Calculated properties

DFT (r2SCAN) predicts that the tin carbide Sn5C [Pm, #6] has a magnetic moment of 0.00 μB per atom.